| compound | space group | theory | theoretical energy band gap [eV] |
|---|---|---|---|
| Li4CaSb2 | R-3m | DFT (LDA) | 0.66 |